Computed values

Q: What does PET-OMat-S (machine-learned potential) give for CrMn2Ni in P4/mmm, No. 123?
A: The G_H is 45.17 GPa, the Young's modulus (Voigt–Reuss–Hill average) is 111.5 GPa, the stiffness matrix element C11 is 116.3 GPa, the stiffness matrix element C12 is 98.80 GPa, the stiffness matrix element C13 is 35.03 GPa and the stiffness matrix element C33 is 90.20 GPa.

Task: estimate the GGA-PBEsol result for neutral antisite zirconium on the osmium sublattice in ZrOsAs in P31m, No. 157 (27-atom cell, chemical potentials of the pure elements).
Answer: formation enthalpy 0.04 eV

Task: estimate the GGA-PBEsol result for a silver atom occupying a copper lattice site in Cu2InAlTe4 in I-42m, No. 121 (x_Ag = 6.25%).
Answer: calculated maximum gap around the Fermi energy 0.279 eV and calculated occupied-unoccupied gap 0.279 eV

Task: estimate the PET-OMat-S (machine-learned potential) result for Cu4Zn2Ge2SeS3Te4 in Cm.
Answer: E_f -0.27 eV/atom

Q: What does GGA-PBEsol give for the (1 1 0) surface plane of SrMg3La2 in P4/mmm, No. 123 (film 5.6 angstroms in thickness)?
A: The WF is 3.20 eV.

Q: What does r2SCAN+SOC give for the (1 0 0) surface plane of CaPtSiGe2 in I4mm, No. 107 (film 13.1 angstroms in thickness)?
A: The density of states N(E) averaged over approximately E_F ± 0.2 eV is 0.333 states/eV per atom.

Q: What does r²SCAN give for a chromium atom occupying an aluminum lattice site in CsCl-type IrAl (substituted fraction x = 1/16)?
A: The density of states N(E) averaged over approximately E_F ± 0.4 eV is 0.259 states/eV per atom, the spin polarisation of the electronic states near the Fermi level is 37.06 %, the total spin moment per cell is 4.255 Bohr magnetons and the maximum site-projected spin moment is 3.252 Bohr magnetons.

Q: What does r²SCAN give for the (0 1 0) surface plane of Pd2Bi in Cmc21, No. 36 (film 18.2 angstroms in thickness)?
A: The calculated band-gap energy is 0.00 eV.
In experiments on bulk Pd2Bi (phase not stated), the band gap is 0 eV (a metal, no gap).

Task: estimate the HSE06+D3(BJ) result for a neutral S vacancy (site 7 of 8) in NbWS4 in R3m (36-atom cell, from the pure elements) (remark: doubtful: it includes the strain energy of another functional's geometry).
Answer: formation enthalpy 4.38 eV

Q: What does r²SCAN give for a neutral platinum-site vacancy (4-fold site) in Ba2Pt3PdGe4 in P-4m2, No. 115 (30 atoms/cell)?
A: The density of states N(E) averaged over approximately E_F ± 0.4 eV is 0.517 states/eV per atom.

Q: What does HISS give for Ta12AgIr14 in Fmm2, No. 42?
A: The density of states N(E) averaged over approximately E_F ± 0.4 eV is 0.484 states/eV per atom.

Q: What does r2SCAN+D4 give for a sheet of CaPS3 in R-3 (2 layers)?
A: The m_e* is 0.63 m₀.